B2GP-PLYP-D3(BJ)//ωB97X-D3(BJ) predicts that gaseous ZrF4(AsH3) (name: (arsine)tetrafluorozirconium) (remark: not checked against measurements) has an adiabatic electron affinity for forming the anion as weakly bound fragments of 0.34 eV and a VDE (anion optimizes to a loose complex of fragments) of 2.02 eV. ωB97M-V//ωB97X-D3(BJ) gives gaseous ZrO2 (name: zirconium dioxide) an adiabatic electron affinity Eea of 1.54 eV. ωB97M-V//ωB97X-D3(BJ) gives gaseous SbH(NEtMe)2 (name: bis(ethylmethylamido)hydridoantimony) (remark: not checked against measurements; the ion is at best metastable) an adiabatic electron affinity Eea of 0.00 eV and an anion vertical detachment energy of 1.38 eV. r2SCAN-D4//ωB97X-D3(BJ) gives gaseous RhO3 (name: rhodium trioxide) (remark: the double hybrid and the other functionals disagree) an adiabatic electron affinity Eea of 3.57 eV. B2GP-PLYP-D3(BJ)//ωB97X-D3(BJ) gives gaseous TiF4(NCMe) (name: (acetonitrile)tetrafluorotitanium) (remark: not checked against measurements; the ion may have a lower form) an adiabatic electron affinity for forming the anion as weakly bound fragments of 1.59 eV. r2SCAN-D4//ωB97X-D3(BJ) predicts that gaseous Fe(CO)3(NCMe) (name: (acetonitrile)tricarbonyliron) (remark: not checked against measurements; the ion may have a lower form) has an adiabatic electron affinity EA_ad (anion undergoes rearrangement) of 2.03 eV. ωB97M-V//ωB97X-D3(BJ) predicts that gaseous LaCl2(CO) (name: carbonyldichlorolanthanum) (remark: not checked against measurements) has an adiabatic electron affinity Eea of 1.14 eV. ωB97M-V//ωB97X-D3(BJ) gives gaseous Ru(iPr-amd)(CO)2 (name: dicarbonyl(N,N'-diisopropylacetamidinato)ruthenium) (remark: not checked against measurements) an adiabatic electron affinity Eea of 1.60 eV.